Simulation summary

- amorphous HfO2 with 6.7 OH per nm², reaction C4H11O3Si* + H2O → Si(nBu)(OH)3 + OH* at a full inhibitor layer of butyltrihydroxysilane (bound by Si(nBu)(OH)3 + OH* → SiC4H11O3* + H2O; 4.2 per nm²), 1.19 nm² cell, gas at 10 Pa: transition-state theory on optB88-vdW//r2SCAN+rVV10 (remark: r2SCAN+rVV10 missed its lab check on layers' densities and losses; a higher saddle may lie on the way; a lower path may exist; one patch of a glass that a learned potential made; the loss may only thin the layer; the reference surface relaxed to a lower form) log10 of the net rate per site in s⁻¹, ignoring competing reactions (150 °C) -6.0, log10 of the net rate per site in s⁻¹, ignoring competing reactions (250 °C) -3.0, log10 of the net rate per site in s⁻¹, ignoring competing reactions (350 °C) -1.1, log10 of the net rate per site in s⁻¹, ignoring competing reactions (450 °C) -0.5